DFT results

When Rh(CH<sub>2</sub>CHCH<sub>2</sub>)<sub>3</sub>* → Rh(CH<sub>2</sub>CHCH<sub>2</sub>)<sub>2</sub>* + CH<sub>2</sub>CHCH<sub>2</sub>* on CO-precovered Rh(211) (7.3 CO/nm²) (cell cross-section 1.78 nm^2) is calculated with rev-vdW-DF2, the length of the breaking Rh-C bond in the transition state is 2.39 Å, the magnitude of the imaginary vibrational wavenumber at the saddle point, slab kept rigid is 52 cm^-1, the total net Bader charge of the adsorbed species in the TS geometry is 0.27 e and the E<sub>ZPE</sub>(TS) − E<sub>ZPE</sub>(IS) is -0.02 eV.